* diffusion of the pair of substitutional Cl and a vacancy on Si sites along the coincidence interface of tetragonal MoSi2(110) with N-terminated TiN(111), matched at 4:9 surface cells, rotated by 0.1°, TiN strained by 0.9% and 0.6%: PBEsol (remark: the same calculation in r2SCAN missed its lab check; an idealized interface) segregation energy from the same defect in bulk MoSi2 (negative if bound) -2.68 eV